monoclinic HfO2 (space group P21/c), interstitial B, net spin 0 μB at charge +3 and 1 μB at charge +2, in a metastable form at charge +3 by r2SCAN + one-dimensional multiphonon theory with HSE06 coupling (remark: one charge is never the lowest (negative U); the carrier changes its orbital on the way; the host also self-traps holes; the repulsion is overstated; such values missed their lab check badly, and real capture can be far faster) → direct MPE hole capture cross section at room temperature (initial charge +2) 1.5e-23 cm²